HSE06 predicts that the (001) surface of Ni3Pt4W2 (space group C2/m, no. 12) (15.1-Å-thick slab) has a work function φ of 5.03 eV.